[r2SCAN] Sc3Hf3Hg2PbB8N [P3m1] (remark: with spin-orbit coupling): decomposition energy (negative if stable) = 93 meV per atom
[r2SCAN+rVV10] BaSe₃S₄ [P3]: decomposition energy (negative if stable) = 81 meV per atom
[HSE06] RhBiO₃ [Pnma] (remark: with spin-orbit coupling): decomposition energy (negative if stable) = 42 meV per atom
[r2SCAN] PdNiW [Pmmn] (remark: with spin-orbit coupling): decomposition energy (negative if stable) = 67 meV per atom
[r2SCAN] Rb2HgH4 [P21/m]: decomposition energy (negative if stable) = 27 meV per atom
[r2SCAN] Dy₅MoB₆O₁₈ [P1̄]: decomposition energy (negative if stable) = 57 meV per atom
[r2SCAN] SnCrIn₃₄Mg₄N₄₀ [Pm]: decomposition energy (negative if stable) = 28 meV per atom
[r2SCAN] ordered Mg₀.₈Zn₀.₂O [C2/m]: decomposition energy (negative if stable) = 18 meV per atom
[r2SCAN+rVV10] CsCuSiTe2S [C2221]: decomposition energy (negative if stable) = 95 meV per atom
[r2SCAN] Pr₄Sr₃O₉ [P3̄m1]: decomposition energy (negative if stable) = 20 meV per atom
[r2SCAN] Be₄Ti₉C₉ [R3̄m]: decomposition energy (negative if stable) = -14 meV per atom, cohesive energy = 6.55 eV per atom, DOS at EF = 0.11 per eV per atom
[r2SCAN] CdBa₂As₂ [Pmmn]: decomposition energy (negative if stable) = 34 meV per atom
[r2SCAN+rVV10] RbAsS₆ [Pmn2₁]: decomposition energy (negative if stable) = 48 meV per atom
[r2SCAN] Hf₂Ga₄Sc₃NaN₁₀ [R3m]: decomposition energy (negative if stable) = 30 meV per atom
[r2SCAN+rVV10] Bi7Se11 [R-3m]: decomposition energy (negative if stable) = 39 meV per atom, DOS at EF = 0.22 per eV per atom
[r2SCAN] B33 HfPt [Cmcm]: decomposition energy (negative if stable) = -139 meV per atom, DOS at EF = 0.40 per eV per atom
[r2SCAN] IrPt3Sb4 [P-3m1] (remark: with spin-orbit coupling): decomposition energy (negative if stable) = 49 meV per atom
[r2SCAN+rVV10] OsCsO₄ [Pbcn] (remark: with spin-orbit coupling): decomposition energy (negative if stable) = 31 meV per atom
[r2SCAN] CdSc4Hf(AsO4)6 [Imm2]: decomposition energy (negative if stable) = 13 meV per atom
[r2SCAN0] Ba24HgZr5O36 [P-1]: decomposition energy (negative if stable) = 76 meV per atom
[r2SCAN] ScMgHf14C8N8 [Pm]: decomposition energy (negative if stable) = 23 meV per atom, DOS at EF = 0.15 per eV per atom
[r2SCAN+rVV10] ordered Mg₀.₂₅Zn₀.₇₅O [R3m]: decomposition energy (negative if stable) = 38 meV per atom
[r2SCAN] Ru₃V [C2/m]: decomposition energy (negative if stable) = 149 meV per atom, DOS at EF = 1.06 per eV per atom
[r2SCAN+rVV10] PdSc₂Sb₂ [R3m]: decomposition energy (negative if stable) = 41 meV per atom, DOS at EF = 0.22 per eV per atom
[r2SCAN+U] V₄AlMg₂LiO₈ [C222]: decomposition energy (negative if stable) = 33 meV per atom
[r2SCAN+rVV10] In₃₁IrSb₃₂ [Cm]: decomposition energy (negative if stable) = 57 meV per atom, cohesive energy = 2.95 eV per atom, DOS at EF = 0.05 per eV per atom
[r2SCAN] Ti₄In₂N₃ [R3̄m]: decomposition energy (negative if stable) = 31 meV per atom
[r2SCAN] MoV [Pm3̄m]: decomposition energy (negative if stable) = -1 meV per atom, DOS at EF = 0.61 per eV per atom
[r2SCAN] Al₂ZnRh [P6₃mc]: decomposition energy (negative if stable) = 25 meV per atom, DOS at EF = 0.22 per eV per atom
[r2SCAN] YMg₃AsO₁₆S₃ [P4̄m2]: decomposition energy (negative if stable) = 77 meV per atom
[r2SCAN+D4] Hg₂OCl₂ [P1̄]: decomposition energy (negative if stable) = 20 meV per atom
[r2SCAN] Sr3(BO3)P [P63/mmc]: decomposition energy (negative if stable) = -44 meV per atom